Simulation summary

A15 W, substitutional Ni (NiW) (12-fold site), site fraction 1/32 | MACE-MPA-0 (machine-learned potential) | ΔE_sub: 0.17 eV
rhombohedral La2CoMnO6(11-20) surface, 5.5 Å thick | DFT (PBEsol) | density of states within about 0.2 eV of the Fermi energy: 0.589 states/eV per atom | spin polarisation near the Fermi level: -74.05 % | largest local spin magnetic moment μ_spin: 2.981 μB